Relaxed structures from a DFT study of SiH2CH3 adsorbed on Si-terminated NbSi2(10-12) precovered with 16.3 F per nm²

They can include metastable forms and reference structures, such as a clean host or a free molecule. Learned potentials proposed many of the starting structures, and made any amorphous part.

A slab (CF25H5Nb27Si61), relaxed in rev-vdW-DF2 with the first 45 atoms held:
119
Lattice="14.3393 0 0 -4.658 10.7008 0 0 0 25" pbc="T T F"
Si 10.837 1.617 6
Si 6.56 2.243 6.037
Si -0.275 5.184 6
Si 9.787 5.81 6.037
Si 2.952 8.751 6
Si -1.325 9.377 6.037
Si 13.782 0.504 6.487
Si 2.67 4.071 6.487
Si 5.897 7.638 6.487
Nb 8.364 0.541 6.881
Si 4.105 1.081 6.863
Nb 11.592 4.108 6.881
Si 7.332 4.648 6.863
Nb 0.479 7.674 6.881
Si 10.559 8.215 6.863
Nb 0.284 2.986 7.313
Nb 3.511 6.553 7.313
Nb 6.738 10.12 7.313
Nb 1.702 0.082 7.744
Nb 4.929 3.648 7.744
Nb 8.156 7.215 7.744
Si 9.119 3.031 7.763
Si -1.993 6.598 7.763
Si 1.234 10.165 7.763
Si 12.238 1.901 8.138
Si 1.126 5.468 8.138
Si 4.353 9.035 8.138
Si 6.803 2.023 8.588
Si 2.526 2.649 8.626
Si 10.03 5.59 8.588
Si 5.753 6.216 8.626
Si -1.082 9.157 8.588
Si 8.981 9.783 8.626
Si 9.748 0.911 9.076
Si -1.364 4.478 9.076
Si 1.863 8.045 9.076
Nb 4.331 0.947 9.47
Si 0.071 1.487 9.451
Nb 7.558 4.514 9.47
Si 3.298 5.054 9.451
Nb 10.785 8.081 9.47
Si 6.525 8.621 9.451
Nb 10.589 3.393 9.901
Nb -0.523 6.96 9.901
Nb 2.704 10.526 9.901
Nb 11.978 0.488 10.254
Nb 0.878 4.069 10.33
Si 8.317 6.987 10.346
Si 5.106 3.399 10.351
Nb 4.091 7.618 10.395
Si -2.767 10.566 10.404
Si 11.42 5.881 10.711
Si 8.192 2.309 10.779
Si 0.327 9.427 10.818
Si 1.66 6.541 11.086
Si 9.242 9.603 11.128
Si 2.78 2.401 11.244
Si 12.837 3.082 11.235
Si 5.997 6.032 11.205
Si 4.939 10.168 11.231
Si 8.954 4.928 11.645
Si 5.76 1.333 11.691
Si -2.107 8.469 11.668
Nb 3.558 4.938 11.947
Nb 0.281 1.34 12.016
Nb 6.825 8.556 11.984
Si 10.376 1.838 12.092
Si -0.838 5.499 12.098
Si 2.449 9.216 12.087
Nb 6.686 3.828 12.442
Nb 9.87 7.411 12.383
Nb 3.509 0.233 12.552
Si 12.441 0.07 12.808
Nb 11.145 4.449 12.839
Nb 8.003 0.813 12.946
Si 1.186 4.303 12.942
Nb 0.168 7.864 12.948
Si 2.872 7.149 13.126
F 7.799 7.295 13.543
F 4.557 3.83 13.604
Si 12.273 2.228 13.679
F 0.693 2.816 13.658
F 5.653 8.598 13.886
Si -3.913 10.531 14.047
F 9.821 8.95 14.133
Si 3.979 2.242 14.227
Si 7.101 5.769 14.173
Si -2.953 6.788 14.511
F 3.432 7.739 14.544
Si 4.792 9.918 14.515
F -2.357 10.082 14.453
Si 8.106 3.241 14.597
F 9.656 3.9 14.571
F -1.462 7.543 14.574
F 6.595 0.243 14.717
Si 1.15 5.844 14.681
Si 0.376 10.359 14.65
F 8.699 1.701 14.922
F 11.877 5.234 14.868
F 5.744 6.231 14.878
F 0.795 8.764 14.948
F 10.785 0.027 14.998
F 2.781 2.781 15.146
F 5.222 2.31 15.268
F 8.179 5.891 15.371
F 0.296 0.376 15.49
F 2.423 5.627 15.643
F -0.028 5.669 15.768
F 10.806 7.235 15.928
F 4.254 9.544 15.975
Si 12.499 2.414 16.115
F 7.585 3.495 16.087
F -0.21 10.642 16.114
H -0.486 3.032 16.198
H 11.46 3.427 16.446
H 12.752 0.018 16.878
C 12.273 0.934 17.235
H 11.206 0.745 17.401
H 12.735 1.212 18.197

A slab (CF25H5Nb27Si61), relaxed in rev-vdW-DF2 with the first 45 atoms held:
119
Lattice="14.3393 0 0 -4.658 10.7008 0 0 0 25" pbc="T T F"
Si 10.837 1.617 6
Si 6.56 2.243 6.037
Si -0.275 5.184 6
Si 9.787 5.81 6.037
Si 2.952 8.751 6
Si -1.325 9.377 6.037
Si 13.782 0.504 6.487
Si 2.67 4.071 6.487
Si 5.897 7.638 6.487
Nb 8.364 0.541 6.881
Si 4.105 1.081 6.863
Nb 11.592 4.108 6.881
Si 7.332 4.648 6.863
Nb 0.479 7.674 6.881
Si 10.559 8.215 6.863
Nb 0.284 2.986 7.313
Nb 3.511 6.553 7.313
Nb 6.738 10.12 7.313
Nb 1.702 0.082 7.744
Nb 4.929 3.648 7.744
Nb 8.156 7.215 7.744
Si 9.119 3.031 7.763
Si -1.993 6.598 7.763
Si 1.234 10.165 7.763
Si 12.238 1.901 8.138
Si 1.126 5.468 8.138
Si 4.353 9.035 8.138
Si 6.803 2.023 8.588
Si 2.526 2.649 8.626
Si 10.03 5.59 8.588
Si 5.753 6.216 8.626
Si -1.082 9.157 8.588
Si 8.981 9.783 8.626
Si 9.748 0.911 9.076
Si -1.364 4.478 9.076
Si 1.863 8.045 9.076
Nb 4.331 0.947 9.47
Si 0.071 1.487 9.451
Nb 7.558 4.514 9.47
Si 3.298 5.054 9.451
Nb 10.785 8.081 9.47
Si 6.525 8.621 9.451
Nb 10.589 3.393 9.901
Nb -0.523 6.96 9.901
Nb 2.704 10.526 9.901
Si 5.092 3.41 10.332
Nb 0.862 4.052 10.317
Si 8.335 7.013 10.32
Nb 11.968 0.52 10.412
Nb 4.09 7.606 10.359
Si -2.773 10.547 10.36
Si 11.442 5.854 10.742
Si 0.308 9.428 10.725
Si 8.229 2.259 10.804
Si 2.797 2.436 11.116
Si 6.043 5.991 11.137
Si 9.244 9.65 11.068
Si 4.817 9.98 11.197
Si 1.743 6.676 11.27
Si 12.868 3.086 11.371
Si 8.904 4.976 11.642
Si -2.177 8.46 11.643
Si 5.761 1.313 11.67
Nb 0.409 1.367 12
Nb 3.568 4.936 11.964
Nb 6.867 8.439 11.982
Si 2.338 9.124 12.079
Si 10.279 2.266 12.209
Si -0.767 5.506 12.17
Nb 3.407 0.213 12.432
Nb 6.587 3.782 12.41
Nb 9.721 7.514 12.394
Si 10.756 0.129 12.944
Nb -0.002 7.962 12.883
Nb 7.904 0.777 12.987
Si 1.616 3.417 12.957
Si 4.559 7.228 12.97
Nb 11.132 4.61 13.054
F 8.249 8.543 13.54
Si 1.519 5.752 13.563
F -0.014 0.365 13.889
Si 4.588 3.328 13.937
Si 6.339 5.868 13.964
F 10.421 6.436 13.984
F 3.821 1.787 14.087
F 3.682 7.895 14.192
Si -3.113 10.447 14.264
F 7.804 6.386 14.473
F -3.621 8.91 14.456
F 6.287 0.511 14.627
F 12.175 1.345 14.636
Si 7.947 3.521 14.57
F -1.351 7.343 14.627
Si 0.224 10.292 14.573
Si 12.307 2.976 14.744
F 9.491 4.186 14.672
F 8.519 1.936 14.82
F -0.425 3.031 14.907
F 0.896 8.78 14.855
F 3.899 10.19 14.982
Si -1.986 5.849 15.145
Si 5.522 10.255 15.154
F 5.604 5.946 15.402
F 4.391 3.634 15.502
F 6.039 8.823 15.587
F 1.639 0.323 15.75
H 3.414 6.175 15.903
F -0.707 5.383 15.996
Si 1.984 5.8 15.984
F -0.314 10.603 16.042
F 7.444 3.796 16.061
F 11.725 3.191 16.229
H 1.916 3.283 16.169
F 11.354 6.306 16.296
F 10.4 0.504 16.396
H 1.222 6.915 16.603
C 1.769 4.144 16.834
H 0.781 4.057 17.299
H 2.551 4.09 17.608

A slab (F25Nb27Si60), relaxed in rev-vdW-DF2 with the first 45 atoms held:
112
Lattice="14.3393 0 0 -4.658 10.7008 0 0 0 25" pbc="T T F"
Si 10.837 1.617 6
Si 6.56 2.243 6.037
Si -0.275 5.184 6
Si 9.787 5.81 6.037
Si 2.952 8.751 6
Si -1.325 9.377 6.037
Si 13.782 0.504 6.487
Si 2.67 4.071 6.487
Si 5.897 7.638 6.487
Nb 8.364 0.541 6.881
Si 4.105 1.081 6.863
Nb 11.592 4.108 6.881
Si 7.332 4.648 6.863
Nb 0.479 7.674 6.881
Si 10.559 8.215 6.863
Nb 0.284 2.986 7.313
Nb 3.511 6.553 7.313
Nb 6.738 10.12 7.313
Nb 1.702 0.082 7.744
Nb 4.929 3.648 7.744
Nb 8.156 7.215 7.744
Si 9.119 3.031 7.763
Si -1.993 6.598 7.763
Si 1.234 10.165 7.763
Si 12.238 1.901 8.138
Si 1.126 5.468 8.138
Si 4.353 9.035 8.138
Si 6.803 2.023 8.588
Si 2.526 2.649 8.626
Si 10.03 5.59 8.588
Si 5.753 6.216 8.626
Si -1.082 9.157 8.588
Si 8.981 9.783 8.626
Si 9.748 0.911 9.076
Si -1.364 4.478 9.076
Si 1.863 8.045 9.076
Nb 4.331 0.947 9.47
Si 0.071 1.487 9.451
Nb 7.558 4.514 9.47
Si 3.298 5.054 9.451
Nb 10.785 8.081 9.47
Si 6.525 8.621 9.451
Nb 10.589 3.393 9.901
Nb -0.523 6.96 9.901
Nb 2.704 10.526 9.901
Nb 11.982 0.499 10.281
Nb 0.877 4.064 10.327
Si 5.108 3.4 10.354
Si 8.322 6.984 10.35
Nb 4.092 7.618 10.395
Si -2.759 10.561 10.407
Si 11.423 5.861 10.727
Si 8.19 2.305 10.771
Si 0.329 9.424 10.826
Si 1.66 6.542 11.1
Si 9.252 9.595 11.119
Si 12.834 3.066 11.191
Si 6.006 6.036 11.203
Si 4.941 10.173 11.241
Si 2.788 2.409 11.256
Si 5.76 1.335 11.693
Si 8.975 4.917 11.655
Si -2.104 8.46 11.681
Nb 3.569 4.95 11.949
Nb 0.308 1.334 12.009
Nb 6.835 8.56 11.993
Si 10.329 1.886 12.062
Si -0.836 5.492 12.116
Si 2.459 9.218 12.091
Nb 6.699 3.829 12.442
Nb 9.885 7.393 12.401
Nb 3.51 0.232 12.559
Si 12.511 0.024 12.853
Si 1.196 4.267 12.913
Nb 11.161 4.412 12.893
Nb 8.011 0.824 12.954
Nb 0.168 7.857 12.963
Si 2.9 7.162 13.142
Si 12.348 2.246 13.492
F 7.809 7.297 13.543
F 4.576 3.834 13.601
F 0.688 2.812 13.68
F 5.703 8.661 13.923
F 9.852 8.944 14.133
Si -3.928 10.546 14.089
Si 4 2.243 14.224
Si 7.114 5.773 14.175
Si 4.881 10.009 14.548
F -2.372 10.134 14.518
Si 8.102 3.247 14.62
F 9.664 3.869 14.612
Si 11.369 6.789 14.571
F -1.464 7.519 14.597
F 3.454 7.756 14.552
F 6.602 0.21 14.708
Si 1.141 5.822 14.652
Si 0.377 10.347 14.662
F 11.811 5.228 14.94
F 5.759 6.246 14.871
F 10.862 0.122 15.049
F 8.644 1.698 14.956
F 0.784 8.748 14.96
F 2.805 2.786 15.141
F 5.25 2.302 15.255
F 8.202 5.894 15.363
F 0.185 0.388 15.491
F 2.414 5.637 15.619
F -0.042 5.532 15.706
F 10.81 7.283 15.978
F 4.303 9.596 15.975
F 7.555 3.527 16.093
F -0.193 10.646 16.126
